Computed values

Crystal	Space group	System	Functional	Result
orthorhombic SrLi2Br4	Imma	(101)-oriented surface	r2SCAN	VBM depth below vacuum 6.75 eV
rhombohedral ZrMgN2	R-3m	-	r²SCANh	calculated minimum vertical gap between the valence and conduction bands 3.17 eV; calculated SOC-corrected band gap 2.06 eV; density 5.22 g cm⁻³; decomposition energy (negative if stable) 12 meV atom⁻¹
orthorhombic NiScEr	Pnma	-	BEEF-vdW	enthalpy of formation -0.37 eV/atom
tetragonal FeNi8O9	I4/mmm	-	r²SCAN+U	atomic volume 9.3 A^3/atom